Formula; Functional; Remark; Result
Zr3GeO8 (001) [I-42m]/ZnP2 (001) [P4_32_12]; r2SCAN+rVV10 with HSE06 band edges; -; "valence band lineup (Zr3GeO8 measured from ZnP2) -3.29 eV; conduction band lineup (Zr3GeO8 measured from ZnP2) 0.30 eV"
R-3c AlF3(11-20) on F-43m VFeSb(110); r2SCAN+rVV10 with HSE06 band edges; -; "valence band lineup (AlF3 measured from VFeSb) -6.88 eV; conduction band lineup (AlF3 measured from VFeSb) 2.42 eV"
BN (0001) [P6_3/mmc]/BaMg2Bi2 (0001) [P-3m1]; r2SCAN+rVV10 with HSE06 band edges; -; "valence band lineup (BN measured from BaMg2Bi2) -3.61 eV; conduction band lineup (BN measured from BaMg2Bi2) 1.33 eV"
CuAlTe2 (110) [I-42d]/GaSb (110) [F-43m]; r2SCAN+rVV10 with dielectric-dependent hybrid r2SCAN band edges; -; valence band lineup (CuAlTe2 measured from GaSb) -0.65 eV
Fm-3m ZrO2(111) on Imma Zn2SnO4(101) [spinel (111)]; r2SCAN+rVV10 with HSE06 band edges; -; "valence band lineup (ZrO2 measured from Zn2SnO4) -2.50 eV; conduction band lineup (ZrO2 measured from Zn2SnO4) -0.32 eV"
ZnTe (100) [F-43m]/MgSiAs2 (101) [I-42d]; r2SCAN+rVV10 with HSE06 band edges; -; "valence band lineup (ZnTe measured from MgSiAs2) -0.02 eV; conduction band lineup (ZnTe measured from MgSiAs2) 0.26 eV"
SrF2 (110) [Fm-3m]/AlInN2 (100) [Pmc2_1] [wurtzite (11-20)]; r2SCAN+rVV10 with HSE06 band edges; -; "valence band lineup (SrF2 measured from AlInN2) -4.47 eV; conduction band lineup (SrF2 measured from AlInN2) 2.08 eV"
I4/mmm SnF4(001) on P21/c Ag2SiS3(001); r2SCAN+rVV10 with HSE06 band edges; -; "valence band lineup (SnF4 measured from Ag2SiS3) -4.77 eV; conduction band lineup (SnF4 measured from Ag2SiS3) -1.73 eV"
Y3GaO6 (110) [Cmc2_1]/MnS (100) [Fm-3m]; r2SCAN+rVV10 with HSE06 band edges; -; "valence band lineup (Y3GaO6 measured from MnS) -2.62 eV; conduction band lineup (Y3GaO6 measured from MnS) 0.00 eV"
Pm-3m K3AuO(110) on I4/mmm Ba2ZrS4(001); r2SCAN+rVV10 with HSE06 band edges; -; "valence band lineup (K3AuO measured from Ba2ZrS4) -0.19 eV; conduction band lineup (K3AuO measured from Ba2ZrS4) -0.15 eV"
Ge2Sb2Te5 (0001) [P-3m1]/InN (0001)A [P6_3mc]; r2SCAN+rVV10 with HSE06 band edges; -; "valence band lineup (Ge2Sb2Te5 measured from InN) 1.53 eV; conduction band lineup (Ge2Sb2Te5 measured from InN) 1.18 eV"
Ba4Sb2O (001) [I4/mmm]/LaBO3 (101) [Pnma]; r2SCAN+rVV10 with HSE06 band edges; -; "valence band lineup (Ba4Sb2O measured from LaBO3) 4.22 eV; conduction band lineup (Ba4Sb2O measured from LaBO3) -1.55 eV"
Ag3AsSe3 (11-20) [R3c]/GeO2 (110) [P4_2/mnm]; r2SCAN+rVV10 with HSE06 band edges; -; "valence band lineup (Ag3AsSe3 measured from GeO2) 3.38 eV; conduction band lineup (Ag3AsSe3 measured from GeO2) 0.97 eV"
CdSe (110) [F-43m]/InGaAs2 (100) [P-4m2] [zincblende (110)], coincidence cell 3; r2SCAN+rVV10 with dielectric-dependent hybrid r2SCAN band edges; this method missed its lab check; "valence band lineup (CdSe measured from InGaAs2) -1.23 eV; conduction band lineup (CdSe measured from InGaAs2) -0.06 eV"
F-43m SiC(110) on R-3 ZnSnF6(01-12); r2SCAN+rVV10 with HSE06 band edges; -; "valence band lineup (SiC measured from ZnSnF6) 5.01 eV; conduction band lineup (SiC measured from ZnSnF6) 0.91 eV"
GaS (0001) [P6_3/mmc]/AgAlSe2 (103) [I-42d]; r2SCAN+rVV10 with HSE06 band edges; -; "valence band lineup (GaS measured from AgAlSe2) 0.20 eV; conduction band lineup (GaS measured from AgAlSe2) 0.17 eV"